Task: estimate the SevenNet-l3i5 (machine-learned potential) result for HfZrSi₂O₈ in Pm.
Answer: E_f -3.01 eV per atom

Q: What does PBE+D3(BJ) give for VReSe4 in P-6m2?
A: The E_f is -0.42 eV per atom.

Q: What does MACE-MPA-0 (machine-learned potential) give for PbGa₂ZrO₆ in R32?
A: The E_f is -2.06 eV per atom.

Q: What does MACE-MPA-0 (machine-learned potential) give for CuNdO₂ in I4₁/amd?
A: The E_f is -2.14 eV per atom.

Task: estimate the GGA-PBEsol result for TiZr₂TaSi₄ in Pmm2.
Answer: E_f -0.51 eV per atom

Task: estimate the revTPSS result for GaB₂Al₃As₆ in P31m.
Answer: E_f -0.14 eV per atom

Q: What does r²SCAN+D4 give for Sb₄S₃Te₃ in C2/m (remark: doubtful: it includes the strain energy of another functional's geometry)?
A: The E_f is -0.16 eV per atom.

Q: What does SevenNet-l3i5 (machine-learned potential) give for PbY₂ZrO₆ in I-42m?
A: The E_f is -2.67 eV per atom.

Q: What does PET-OMAD-S (machine-learned potential) give for Li₂Ag in R3m?
A: The E_f is -0.09 eV per atom.

Task: estimate the GGA-PBEsol result for Ba₄PbO₅ in I4/mmm (remark: doubtful: it includes the strain energy of another functional's geometry).
Answer: E_f -2.26 eV per atom

Task: estimate the GGA-PBE result for a sheet of Cd2SnBr6.
Answer: E_f -0.94 eV per atom

Q: What does LDA give for Pb₃Zr₃In₂N₂ in P-4m2 (remark: doubtful: it includes the strain energy of another functional's geometry)?
A: The E_f is -0.39 eV per atom.

Q: What does MACE-MPA-0 (machine-learned potential) give for TaNbCN in Pmm2?
A: The E_f is -0.64 eV per atom.

Experimentally, TiAs (P63/mmc) has a formation enthalpy of -35.8 kcal/mol (298 K).
Q: What does LDA give for TiAs in Fm-3m?
A: The E_f is -0.95 eV per atom.

Q: What does WC give for Cd₂AsCl in R3m?
A: The E_f is -0.33 eV per atom.

Q: What does r²SCAN give for GaBAsSb in Pmm2?
A: The E_f is 0.10 eV per atom.

Task: estimate the revPBE result for Co₂AgCu₃ in Pm (remark: doubtful: it includes the strain energy of another functional's geometry).
Answer: E_f 0.24 eV per atom

Task: estimate the GGA-PBEsol result for HfCo₅NiGe₆ in Cmm2.
Answer: E_f -0.40 eV per atom

Q: What does GGA-PBE give for HfZr3C4 in P-43m?
A: The E_f is -0.32 eV per atom.

Q: What does GGA-PBE give for HfZrVN₃ in P-3m1 (P-3m1 ordering, 0% unlike pairs)?
A: The E_f is -1.45 eV per atom.

Task: estimate the PBE+D3(BJ) result for PbGeAs2 in P3m1.
Answer: E_f 0.14 eV per atom

Q: What does GGA-PBEsol give for Co₃PdSi₄ in R3 (remark: doubtful: it includes the strain energy of another functional's geometry)?
A: The E_f is -0.58 eV per atom.

Task: estimate the vdW-DF result for AlB3N4 in Imm2 (remark: doubtful: it includes the strain energy of another functional's geometry).
Answer: E_f -1.09 eV per atom

Task: estimate the RPBE result for PtCo₃GeS₂ in R-3m (remark: doubtful: it includes the strain energy of another functional's geometry).
Answer: E_f 0.06 eV per atom